Calculated properties

Task: estimate the PBEsol ΔSCF on HSE06 geometries result for an O atom (bonded to 1 Si at 1.61 Å, 1 Zn at 1.97 Å and 1 In at 2.37 Å; 5.7 Å from the defect's centre; 0.1 Å into the amorphous SiO2 from the interface) at an O vacancy with added H (charge +1; 1.0 Å into the amorphous InGaZnO4 from the interface) in a stack of a-SiO2 on a-InGaZnO4 (model 2) (remark: atoms' shifts narrowly missed their lab check; one small model of the interface; includes a wider rearrangement of the stack).
Answer: O 1s core-level shift relative to the same atom in the defect-free structure 0.13 eV, O 1s ΔBE, initial-state part (with defect minus without, same atom) 0.17 eV and ΔEB^final(O 1s), screening term only, vs. the same atom without the defect -0.04 eV

Q: What does LAK ΔSCF on r2SCAN geometries give for an O atom (neighbours In at 2.05 Å (which has 6 O), In at 2.14 Å (6 O), In at 2.24 Å (7 O), In at 2.57 Å (6 O)) in a-In2O3 (defect-free quenched configuration #6) (remark: not checked against measurements; a learned potential made the glass)?
A: The O 1s binding energy relative to the average for oxygen in the defect-free film is -0.46 eV.

Task: estimate the HSE06 ΔSCF on r2SCAN geometries result for an O atom (neighbours Ga at 1.90 Å (which has 3 O), In at 2.15 Å (6 O), In at 2.20 Å (5 O); 3.25 Å from the defect) at an O vacancy (charge 0; the missing O was bonded to 2 Ga and 1 Zn; nearest metals Ga at 1.6 Å, Ga at 1.7 Å, Zn at 2.7 Å, Ga at 3.4 Å and Zn at 3.5 Å) in amorphous InGaZnO_x (In/Ga/Zn molar ratio 2/3/1) (remark: not checked against measurements; a learned potential made the glass).
Answer: O 1s binding energy relative to the average for oxygen in the defect-free film -0.71 eV

Task: estimate the HSE06 ΔSCF on r2SCAN geometries result for an O atom (of a hydroxyl; neighbours Zn at 1.96 Å (which has 4 O), Zn at 2.02 Å (4 O), Zn at 2.27 Å (4 O); H at 0.990 Å; 0.99 Å from the defect) at interstitial H (charge +1; as a hydroxyl; nearest metals Zn at 2.3 Å, Zn at 2.5 Å, Ga at 2.6 Å, Zn at 2.8 Å and Ga at 2.9 Å) in a-Ga-Zn-O (cation ratio Ga:Zn = 1:2) (remark: a learned potential made the glass; includes a lasting rearrangement of the glass; without the cell's charged background, about 0.2 eV higher per unit of positive charge).
Answer: O 1s binding energy relative to the average for oxygen in the defect-free film 0.94 eV

Q: What does HSE06 ΔSCF on r2SCAN+rVV10 geometries give for an O atom (in a molecule with no bond to the surface; bonded to H and C; accepting an H bond from O, donating an H bond to O) of intact adsorbed iPrOH on (0001) surface of α-quartz (SiO2) with 9.7 geminal silanol groups per nm² (adsorbed at a surface density of 0.70 × 10¹⁴ per cm²) (remark: not checked against measurements)?
A: The O 1s binding energy shift referenced to the O bonded to H and C in gas-phase isopropyl alcohol is -0.28 eV.

Task: estimate the HSE06 ΔSCF result for an O atom (bonded to 3 Al at 1.78 to 1.95 Å; 2.8 Å from the defect's centre; 2.8 Å into the amorphous Al2O3 from the interface) at an O vacancy (charge 0; 4.2 Å into the amorphous Al2O3 from the interface) in a stack of a-ZrO2-coated a-Al2O3 (remark: atoms' shifts narrowly missed their lab check; one small model of the interface; includes this model's interface dipole).
Answer: O 1s BE shift (reference: mean peak position inside the amorphous ZrO2, defect absent) 0.82 eV

Task: estimate the HSE06 ΔSCF result for an O atom (bonded to 3 Al at 1.74 to 2.01 Å; 4.7 Å from the defect's centre; 2.5 Å into the amorphous Al2O3 from the interface) at an O vacancy (charge 0; 0.1 Å into the amorphous Al2O3 from the interface) in a stack of a-HfO2-coated a-Al2O3 (remark: atoms' shifts narrowly missed their lab check; one small model of the interface; a lower structure may be missing).
Answer: O 1s core-level shift relative to the same atom in the defect-free structure -0.01 eV

Task: estimate the HSE06 ΔSCF result for an O atom (bonded to 2 Si at 1.62 to 1.64 Å with an angle of 153°; 1.9 Å from the defect's centre; 1.0 Å into the amorphous SiO2 from the interface) at a Si vacancy (charge -1; spin moment 1 μB; 0.9 Å into the Si from the interface) in a stack of SiO2 on (111) silicon (remark: atoms' shifts narrowly missed their lab check; one small model of the interface; the mean of any spin-split line; the carrier is trapped on other atoms nearby).
Answer: O 1s core-level shift relative to the same atom in the defect-free structure -0.24 eV